Simulation summary

Crystal  Space group  Method  Result
FeCo2Pt2  I4/mmm  MACE-MPA-0 (machine-learned potential)  G_H 65.18 GPa; isotropic Young's modulus in the Voigt–Reuss–Hill (VRH) scheme 177.2 GPa; C11 316.1 GPa; C12 127.6 GPa; C13 197.4 GPa; C33 221.1 GPa
Bi2TiWO8  C2  PET-MAD-S 1.6 (machine-learned potential)  G_H 46.77 GPa; isotropic Young's modulus in the Voigt–Reuss–Hill (VRH) scheme 123.2 GPa; Poisson's ratio from the Hill-averaged bulk and shear moduli 0.317; speed of sound (longitudinal, polycrystalline) 4.560 km/s; polycrystalline shear wave velocity 2.363 km/s; Debye temperature from elastic constants 336.2 K
Pb2CGe  P-4m2  MACE-MPA-0 (machine-learned potential)  G_H 17.26 GPa; isotropic Young's modulus in the Voigt–Reuss–Hill (VRH) scheme 46.84 GPa; C11 85.39 GPa; C12 34.15 GPa; C13 47.55 GPa; C33 63.03 GPa
SrMg4Si3  P4/mmm  PET-OMAD-S (machine-learned potential)  G_H 38.51 GPa; isotropic Young's modulus in the Voigt–Reuss–Hill (VRH) scheme 92.81 GPa; C11 104.4 GPa; C12 18.90 GPa; C13 30.37 GPa; C33 104.2 GPa